At the r2SCAN+rVV10 level, a polar o-phase (Pca21) Hf0.5Zr0.5O2 (001) film with 6 layers of metal ions and vacuum on both sides (polar axis c, Hf and Zr in alternate planes, 1×2 cell, with 2 × (OH⁻ added on the positive face and H⁺ added on the negative face), doped with 1 Sr for Hf and 1 O vacancy per 53 Å² cell, dopants in the outermost cation layer at the polarization's positive face) (remark: this method missed its lab check; includes a lasting rearrangement of the host; the doped film is only metastable with the dopants in the middle) shows a segregation energy from the film's middle (negative if favorable) of -1.375 eV per Sr.